According to PBEsol, Si substituting for As (Si_As) in hexagonal Ca5As3 [#193] (doped with 8.33% silicon) has a density of states within about 0.4 eV of the Fermi level of 0.269 states/eV per atom.